Simulation summary

## TaNb2C2 (tantalum niobium carbide) (R-3m)
r2SCAN meta-GGA results
states at the Fermi level per eV per atom of its element (Ta 5d): 0.22
states at the Fermi level per eV per atom of its element (Nb 4d): 0.51
states at the Fermi level per eV per atom of its element (C 2p): 0.14

## PtZn2Ga intermetallic (P6_3/mmc)
r2SCAN meta-GGA results
states at the Fermi level per eV per atom of its element (Pt 5d): 0.12
states at the Fermi level per eV per atom of its element (Zn 3d): 0.007
states at the Fermi level per eV per atom of its element (Ga 4s): 0.048
states at the Fermi level per eV per atom of its element (Ga 4p): 0.39

## Rh2CuSn intermetallic (P4/mmm)
r2SCAN meta-GGA results
states at the Fermi level per eV per atom of its element (Rh 4d): 0.70
states at the Fermi level per eV per atom of its element (Cu 3d): 0.35
states at the Fermi level per eV per atom of its element (Sn 5s): 0.022
states at the Fermi level per eV per atom of its element (Sn 5p): 0.094

## Ta2Ni3Rh3 intermetallic (Pmmm)
r2SCAN meta-GGA results
states at the Fermi level per eV per atom of its element (Ta 5d): 0.11
states at the Fermi level per eV per atom of its element (Ni 3d): 0.69
states at the Fermi level per eV per atom of its element (Rh 4d): 0.52

## CdMo6S8 (R-3)
r2SCAN meta-GGA results
states at the Fermi level per eV per atom of its element (Cd 4d): 0.011
states at the Fermi level per eV per atom of its element (Mo 4d): 1.02
states at the Fermi level per eV per atom of its element (S 3p): 0.32

## Ag2Zn8Ga (C2/m)
r2SCAN meta-GGA results
states at the Fermi level per eV per atom of its element (Ag 4d): 0.041
states at the Fermi level per eV per atom of its element (Zn 3d): 0.007
states at the Fermi level per eV per atom of its element (Ga 4s): 0.069
states at the Fermi level per eV per atom of its element (Ga 4p): 0.35

## Ca3Ag3AsP2 (P-62m)
r2SCAN meta-GGA results
states at the Fermi level per eV per atom of its element (Ca 3d): 0.001
states at the Fermi level per eV per atom of its element (Ag 4d): 0.001
states at the Fermi level per eV per atom of its element (As 4s): 0.002
states at the Fermi level per eV per atom of its element (As 4p): 0.009
states at the Fermi level per eV per atom of its element (P 3p): 0.002

## Y4Cu3Ga (Pmm2)
r2SCAN meta-GGA results
states at the Fermi level per eV per atom of its element (Y 4d): 0.99
states at the Fermi level per eV per atom of its element (Cu 3d): 0.074
states at the Fermi level per eV per atom of its element (Ga 4s): 0.021
states at the Fermi level per eV per atom of its element (Ga 4p): 0.64

## W3Cr4 intermetallic (I4/mmm)
r2SCAN meta-GGA results
states at the Fermi level per eV per atom of its element (W 5d): 0.18
states at the Fermi level per eV per atom of its element (Cr 3d): 0.19

## Ti5Co3 intermetallic (P4/mmm)
r2SCAN meta-GGA results
states at the Fermi level per eV per atom of its element (Ti 3d): 0.69
states at the Fermi level per eV per atom of its element (Co 3d): 0.24

## Ga3Se4 (gallium selenide) (P-43m)
r2SCAN+rVV10 results
states at the Fermi level per eV per atom of its element (Ga 4s): 0.30
states at the Fermi level per eV per atom of its element (Ga 4p): 0.14
states at the Fermi level per eV per atom of its element (Se 4p): 0.21

## Zr2TaPd9 intermetallic (P4/mmm)
r2SCAN meta-GGA results
states at the Fermi level per eV per atom of its element (Zr 4d): 0.83
states at the Fermi level per eV per atom of its element (Ta 5d): 2.76
states at the Fermi level per eV per atom of its element (Pd 4d): 0.18